First-principles data

rhombohedral lanthanum aluminium oxide [R-3c, rhombohedral], complex of an Al monovacancy and La-site Sr; r2SCAN meta-GGA (remark: a level of Sr_La–v_Al may be missing); metastable trap level E_t − E_v (-2/-1) 0.67 eV; metastable trap level E_t − E_v (-3/-2) 0.35 eV; metastable trap level E_t − E_v (-4/-3) 0.49 eV